Calculated properties

When the recoil ejection of Cl from the surface of Si(110) with an on-top H monolayer (one per top Si) plus an additional 3.2 HCl per nm² (outermost Cl coordinated to 1 Si of the surface, kicked straight out along the normal, lateral cell area 1.25 nm², 0 K) is calculated with r2SCAN molecular dynamics (remark: this method missed its lab check on differences between elements' cohesive energies; may be off, as the trajectory didn't conserve energy well), the recoil threshold Eth, Cl removed as Cl2(SiH) is 5.30 eV.

When the recoil ejection of W from the surface of (110)-oriented tungsten with 10.6 × 10¹⁴ oxygen atoms/cm² added to its bare surface (kick along the outward normal to W, 10 W-W and 3 W-O bonds to the surface, 1.16 Å below the highest atom, 0.85 nm² cell at 0 K) is calculated with r2SCAN molecular dynamics (remark: this method missed its lab check on differences between elements' cohesive energies; the free atom's calculated spin isn't the real one's; it probably has to squeeze past another atom), the threshold energy for recoil ejection is 17.5 eV and the ratio of threshold recoil energy to frozen-atom removal energy is 1.39.